DFT results

Within r2SCAN+rVV10, NbB(010) [Cmcm] on a Ba$_{2}$ZrO$_{4}$(001) [I4/mmm] substrate, lattice match 2 (remark: this method failed a lab check: work of separation) is found to have a work of separation (WoS) of 1.16 J/m².

Within r2SCAN+rVV10 with HSE06 band edges, the NiSi$_{2}$(111) [Fm-3m]/WSe$_{2}$(0001) [P6$_{3}$/mmc] contact (remark: this method failed a lab check: a barrier's change between two metals on one substrate) is found to have a φ$_{Bn}$ of 0.731 eV and a φ$_{Bp}$ of 0.685 eV.

cubic cadmium selenide in F-43m was studied in r2SCAN+rVV10, where its magnetic moment per atom equals 0.00 μ_B/atom.

PbS(100) [Fm-3m] on Na$_{3}$AgO$_{2}$(110) [Ibam] was studied in r2SCAN+rVV10 with HSE06 band edges, where its valence band discontinuity ΔE$_{v}$ (positive if higher in PbS) equals 0.484 eV and its conduction band discontinuity ΔE$_{c}$ (positive if higher in PbS) equals -1.37 eV.

the Mo(111) [Im-3m]/MnTiO$_{3}$(0001) [R-3] contact was studied in r2SCAN+rVV10 with HSE06 band edges (remark: this method failed a lab check: a barrier's change between two metals on one substrate), where its φ$_{Bn}$ equals 0.990 eV and its φ$_{Bp}$ equals 2.37 eV.

Within r2SCAN+rVV10 with HSE06 band edges, PbSb$_{2}$O$_{6}$(10-11) [P-31m] on SiO$_{2}$(10-10) [P3$_{2}$21] is found to have a valence band discontinuity ΔE$_{v}$ (positive if higher in PbSb$_{2}$O$_{6}$) of 1.41 eV and a conduction band discontinuity ΔE$_{c}$ (positive if higher in PbSb$_{2}$O$_{6}$) of -3.24 eV.

Within dielectric-dependent PBE0, a La$_{0.9}$Ca$_{0.1}$O$_{1.45}$ gate dielectric on 4H-SiC (remark: a learned potential made the glass) is found to have a theoretical E$_{g}$ of the dielectric of 4.76 eV.

LiOH(001) [P4/nmm] on a C(110) [Fd-3m] substrate, lattice match 2 was studied in r2SCAN+rVV10, where its minimum interfacial distance equals 2.27 Å.

BaCuSF in P4/nmm (partner: Ag(001), face: (1 1 0)) was studied in r2SCAN+rVV10, where its W$_{ad}$ on Ag(001) (r²SCAN+rVV10) equals 0.47 J/m², its wetting ratio W$_{ad}$/2γ with Ag(001) (r²SCAN+rVV10) equals 0.19 and its excess energy per unit area of the interface with silver (001) at the r²SCAN+rVV10 level equals 1.57 J/m².

Within r2SCAN+rVV10, ZnTe(100) [F-43m] on a BaNiF$_{6}$(11-20) [R-3m] substrate is found to have a work of separation (WoS) of 0.682 J/m², a minimum interfacial distance of 1.95 Å and an interface dipole (ID) of -1.72 eV.

TbAl$_{2}$Ge$_{2}$ in P-3m1 (partner: Al(111), face: (0 0 1)) was studied in r2SCAN+rVV10, where its W$_{ad}$ on Al(111) (r²SCAN+rVV10) equals 1.42 J/m², its wetting ratio W$_{ad}$/2γ with Al(111) (r²SCAN+rVV10) equals 0.65 and its excess energy per unit area of the interface with aluminum (111) at the r²SCAN+rVV10 level equals 0.64 J/m².

Cmcm HfGe2(010) on Cmcm MgTi2O5(001) was studied in r2SCAN+rVV10 with HSE06 band edges (remark: this method failed a lab check: a barrier's change between two metals on one substrate), where its φ$_{Bn}$ equals 0.587 eV and its φ$_{Bp}$ equals 3.86 eV.

Within r2SCAN+rVV10 with HSE06 band edges, GaP(110) [F-43m] on LaAlO$_{3}$(10-14) [R-3c] is found to have a valence band discontinuity ΔE$_{v}$ (positive if higher in GaP) of 3.46 eV and a conduction band discontinuity ΔE$_{c}$ (positive if higher in GaP) of 0.429 eV.

P63/mmc ScAl3C3(10-14) on P42/mnm SnO2(110) was studied in r2SCAN+rVV10, where its work of separation (WoS) equals 3.11 J/m², its minimum interfacial distance equals 1.78 Å and its interface dipole (ID) equals -0.629 eV.

a vertical BN/GeS heterostructure of monolayers was studied in r2SCAN+rVV10 with HSE06 band edges, where its conduction band discontinuity ΔE$_{c}$ (positive if higher in BN) equals 1.98 eV.

Within HSE06 + spin-orbit coupling, an In$_{0.875}$Ga$_{0.125}$As/In$_{0.0625}$Al$_{0.5}$Ga$_{0.4375}$As$_{0.6875}$Sb$_{0.3125}$ heterostructure on InP(001) is found to have a conduction band discontinuity ΔE$_{c}$ (positive if higher in In$_{0.0625}$Al$_{0.5}$Ga$_{0.4375}$As$_{0.6875}$Sb$_{0.3125}$) of 0.935 eV, a valence band discontinuity ΔE$_{v}$ (positive if higher in In$_{0.875}$Ga$_{0.125}$As) of 0.00258 eV, a theoretical energy gap of In$_{0.875}$Ga$_{0.125}$As of 0.369 eV and a theoretical energy gap of In$_{0.0625}$Al$_{0.5}$Ga$_{0.4375}$As$_{0.6875}$Sb$_{0.3125}$ of 1.31 eV.

Within r2SCAN+rVV10 with HSE06 band edges, AlInAs$_{2}$(100) [P-4m2] [zincblende (110)] on BN(0001) [P6$_{3}$/mmc] is found to have a valence band discontinuity ΔE$_{v}$ (positive if higher in AlInAs$_{2}$) of 1.47 eV and a conduction band discontinuity ΔE$_{c}$ (positive if higher in AlInAs$_{2}$) of -2.65 eV.

Within r2SCAN+rVV10 with HSE06 band edges, P21/m Bi2In4S9(001) on F-43m InSb(110) is found to have a valence band discontinuity ΔE$_{v}$ (positive if higher in Bi$_{2}$In$_{4}$S$_{9}$) of -1.35 eV and a conduction band discontinuity ΔE$_{c}$ (positive if higher in Bi$_{2}$In$_{4}$S$_{9}$) of 0.866 eV.

Ta$_{3}$N$_{5}$(023) [Cmcm] on MgTi$_{2}$O$_{5}$(023) [Cmcm] was studied in r2SCAN+rVV10 with HSE06 band edges, where its valence band discontinuity ΔE$_{v}$ (positive if higher in Ta$_{3}$N$_{5}$) equals 1.98 eV and its conduction band discontinuity ΔE$_{c}$ (positive if higher in Ta$_{3}$N$_{5}$) equals -0.231 eV.

Within r2SCAN+rVV10, P63/mmc Ta4AlC3(0001) on F-43m ZnS(100), fit 2 is found to have a minimum interfacial distance of 2.42 Å and an interface dipole (ID) of -1.48 eV.

YNi$_{2}$(100) [Fd-3m] on a GaN(10-10) [P6$_{3}$mc] substrate was studied in r2SCAN+rVV10 (remark: this method failed a lab check: work of separation), where its work of separation (WoS) equals 2.89 J/m².

Sr$_{2}$TiO$_{4}$(001) [I4/mmm] on a Ge(100) [Fd-3m] substrate, lattice match 3 was studied in r2SCAN+rVV10, where its work of separation (WoS) equals 0.892 J/m², its minimum interfacial distance equals 1.84 Å and its interface dipole (ID) equals -2.88 eV.

the Ti$_{2}$O$_{3}$(01-12) [R-3c]/CaMoO$_{4}$(001) [I4$_{1}$/a] contact was studied in r2SCAN+rVV10 with HSE06 band edges (remark: this method failed a lab check: a barrier's change between two metals on one substrate), where its φ$_{Bn}$ equals 0.462 eV and its φ$_{Bp}$ equals 4.36 eV.

Ti(10-11) [P6$_{3}$/mmc] on an InSiTe$_{3}$(0001) [P-31m] substrate was studied in r2SCAN+rVV10, where its minimum interfacial distance equals 2.57 Å and its interface dipole (ID) equals -0.791 eV.

Within r2SCAN+rVV10 with HSE06 band edges, ZnS(100) [F-43m] on CaMnO$_{3}$(010) [Pnma] is found to have a valence band discontinuity ΔE$_{v}$ (positive if higher in ZnS) of 1.12 eV and a conduction band discontinuity ΔE$_{c}$ (positive if higher in ZnS) of 2.61 eV.

Sr$_{4}$As$_{2}$O(001) [I4/mmm] on InSe(0001) [R3m] was studied in r2SCAN+rVV10 with HSE06 band edges, where its valence band discontinuity ΔE$_{v}$ (positive if higher in Sr$_{4}$As$_{2}$O) equals 0.992 eV and its conduction band discontinuity ΔE$_{c}$ (positive if higher in Sr$_{4}$As$_{2}$O) equals 1.62 eV.

Within r2SCAN+rVV10 with HSE06 band edges, AgGaS$_{2}$(101) [I-42d] on CuInS$_{2}$(101) [I-42d] is found to have a valence band discontinuity ΔE$_{v}$ (positive if higher in AgGaS$_{2}$) of -0.544 eV and a conduction band discontinuity ΔE$_{c}$ (positive if higher in AgGaS$_{2}$) of 0.539 eV.

Within r2SCAN+rVV10, Ta(110) [Im-3m] on a CuI(110) [F-43m] substrate (remark: this method failed a lab check: work of separation) is found to have a work of separation (WoS) of 2.03 J/m².

Within a dielectric-dependent hybrid + spin-orbit coupling, a LaAl$_{0.75}$Lu$_{0.25}$O$_{3}$/LaGaO$_{3}$ heterostructure on SrTiO$_{3}$(001) is found to have a valence band discontinuity ΔE$_{v}$ (positive if higher in LaAl$_{0.75}$Lu$_{0.25}$O$_{3}$) of 0.328 eV, a theoretical energy gap of LaAl$_{0.75}$Lu$_{0.25}$O$_{3}$ of 6.04 eV and a theoretical energy gap of LaGaO$_{3}$ of 5.78 eV.

zinc-blende indium phosphide in F-43m was studied in HSE06 with spin-orbit coupling where it matters, averaged at 300 K, over all directions, where its avg. m$_{h}$* at the HSE06 level equals 0.54 m_e. As measured, it has a hole mass of 0.64 m_e.

a vertical InOBr/GeSe heterostructure of monolayers was studied in r2SCAN+rVV10 with HSE06 band edges (remark: this method failed a lab check: barrier for holes), where its valence band discontinuity ΔE$_{v}$ (positive if higher in GeSe) equals 2.95 eV.

PtO$_{2}$(010) [Pnnm] on WSe$_{2}$(0001) [P6$_{3}$/mmc] was studied in r2SCAN+rVV10 with HSE06 band edges, where its valence band discontinuity ΔE$_{v}$ (positive if higher in PtO$_{2}$) equals -1.07 eV and its conduction band discontinuity ΔE$_{c}$ (positive if higher in PtO$_{2}$) equals -0.373 eV.